Calculated properties

r²SCAN gives the (110) surface of Zn3Al (P4/mmm) (7.8 Å film) a D(E) averaged from about 0.2 eV below to about 0.2 eV above E$_{F}$ of 0.379 states/eV per atom.
rev-vdW-DF2 gives a neutral vacancy on the sulfur sublattice (site 5 of 5) in Hf$_{2}$Sn$_{3}$S$_{10}$ (P$\bar{3}$m1, no. 164) (45-atom host supercell, chemical potentials taken from the elemental phases) (remark: doubtful: it includes the strain energy of another functional's geometry) a ΔE$_{f}$ of 1.4 eV.
r²SCAN gives the (001) surface of Ag3Cu (P4/nmm) (15.3 Å film) an average nearest-neighbor distance of 2.720 angstrom, a z$_{max}$ − z$_{min}$ of the slab's atomic positions of 13.19 angstrom and a minimum interatomic distance of 2.458 angstrom.
PET-MAD-S 1.6 (machine-learned potential) gives W substituting for Ta (site 1 of 3) in Ta3Nb5C4 (P3m1) (1 in 12) a substitutional energy of 1.0 eV.
HSE06 predicts that ruthenium replacing rhodium in La$_{5}$Rh$_{2}$Au (Fmmm, no. 69) (1 of 8 replaced) has a substitutional energy of 0.9 eV.
TM predicts that the HgSbAs (11$\bar{2}$0) surface (R3m, no. 160) (film thickness 9.7 Å) has an ionization potential (IP) of 4.3 eV.
r2SCAN+rVV10 predicts that a neutral vacancy on the aluminum sublattice (next to 1 As and 3 P) in In$_{2}$Al$_{2}$P$_{3}$As (Cm, no. 8) (32-atom host supercell) has a calculated largest spacing between adjacent energy levels near the Fermi level of 0.946 eV and a calculated energy gap between occupied and unoccupied states of 0.000 eV.
HSE06 gives a neutral Ga-on-La antisite in La2YGaN (P4/mmm) (30-atom cell) a D(E) averaged from about 0.4 eV below to about 0.4 eV above E$_{F}$ of 0.451 states/eV per atom.
optB86b-vdW+SOC gives a (100) film of manganese aluminum (thickness: approx. 8 Å, indexing: ordered cell, substitution: In for outermost Al) a work function φ of 4.5 eV.
GAM predicts that Sc2NbVO8 (Amm2) has a volume per atom of 14 Å³/atom.
PBEsol predicts that the (10-10) surface of RuB (P63/mmc) (7.4 Å film) has a work function φ of 5.2 eV.
PET-OMat-S (machine-learned potential) gives LaInAl (P$\bar{6}$m2, no. 187) a volume per atom of 26 Å³/atom.
WC gives Ba7LaBi2Se4 (Pm) (close pair) a D(E) averaged from about 0.4 eV below to about 0.4 eV above E$_{F}$ of 0.688 states/eV per atom.
PBEsol predicts that Ge substituting for C in Ti3AlC2 (P63/mmc) (1 in 16) has a substitutional energy of 3.8 eV.
mBEEF predicts that Y2SiGe2 (C2/m) (remark: doubtful: it includes the strain energy of another functional's geometry) has a ΔH$_{mix}$ relative to Y$_{2}$Ge$_{3}$ (Immm) and Y$_{2}$Si$_{3}$ (Immm) of 18.84 meV atom⁻¹.
PBEsol predicts that a neutral vacancy on the indium sublattice (site 1 of 3) in Y$_{2}$AuIn$_{8}$ (P4/mmm, no. 123) (33-atom host supercell) has a D(E) averaged from about 0.4 eV below to about 0.4 eV above E$_{F}$ of 0.403 states/eV per atom.
r²SCAN predicts that Fe$_{5}$O$_{8}$ (C2/m, no. 12) has a volume per atom of 10 Å³/atom.
PBEsol predicts that NbSe$_{4}$ (P4/mcc, no. 124) has an enthalpy of formation of -0.6 eV/atom.
LAK gives a sheet of germanous oxide (Pca2$_{1}$, no. 29) (2-layer slab) an ionization potential (IP) of 5.6 eV.
r²SCAN predicts that the Ta$_{2}$Ru (001) surface (I4/mmm, no. 139) (film thickness 14.5 Å) has a calculated energy gap of 0.0 eV.
PBEsol predicts that a neutral vacancy on the tantalum sublattice (site 1 of 3) in Ta$_{3}$NbTi$_{2}$C$_{6}$ (P3m1, no. 156) (48-atom host supercell) has a D(E) averaged from about 0.4 eV below to about 0.4 eV above E$_{F}$ of 0.283 states/eV per atom.
r²SCAN predicts that gallium replacing iridium in L10 VIr (12.5% Ga doping) has a lattice parameter a of 2.707 angstrom, a lattice parameter c of 3.719 angstrom, a ⟨d⟩ from the doped site to its 12 NNs of 2.692 angstrom and a relative change in volume per atom of -0.159 %.
HISS gives CoCu$_{2}$Al$_{4}$ (Cm, no. 8) a calculated energy gap of 0.0 eV.
r²SCAN gives indium replacing zinc in Ba$_{3}$Sr$_{3}$AgZn$_{2}$ (P31m, no. 157) (1 of 6 replaced) a D(E) averaged from about 0.4 eV below to about 0.4 eV above E$_{F}$ of 1.146 states/eV per atom.
N12-SX gives neutral gallium on the indium site in In$_{2}$Ga$_{6}$As$_{3}$Sb$_{5}$ (Fmm2, no. 42) (32-atom host supercell) a calculated largest spacing between adjacent energy levels near the Fermi level of 0.496 eV and a calculated energy gap between occupied and unoccupied states of 0.496 eV.
LDA predicts that tungsten replacing tantalum (next to 2 Nb, 8 Ta and 4 V) in Ta$_{3}$NbV (C2/m, no. 12) (16.7% W doping) has a D(E) averaged from about 0.4 eV below to about 0.4 eV above E$_{F}$ of 1.312 states/eV per atom.
r²SCAN predicts that a neutral vacancy on the indium sublattice (site 1 of 5) in CaLa$_{3}$In$_{12}$ (P4/mmm, no. 123) (32-atom host supercell) has a D(E) averaged from about 0.4 eV below to about 0.4 eV above E$_{F}$ of 0.468 states/eV per atom.
r²SCAN predicts that hafnium replacing calcium (11-fold site) in Ca$_{2}$CuGe$_{2}$ (C2/m, no. 12) (1 of 12 replaced) has a D(E) averaged from about 0.4 eV below to about 0.4 eV above E$_{F}$ of 0.258 states/eV per atom.
rev-vdW-DF2 gives Sc$_{2}$Ru$_{3}$Al (Cmmm, no. 65) a calculated energy gap of 0.0 eV.
MACE-MPA-0+D3(BJ) (machine-learned potential) predicts that Ba2BiSb3O8 (Cm) has an enthalpy of formation of -2.0 eV/atom.
rev-vdW-DF2 predicts that the SrPtSb (11$\bar{2}$0) surface (P$\bar{6}$m2, no. 187) (film thickness 11.3 Å) has a work function φ of 3.9 eV.
HSE12s predicts that the TiNi$_{4}$Al$_{5}$ (110) surface (P4/mmm, no. 123) (film thickness 6.0 Å) has a calculated energy gap of 0.0 eV.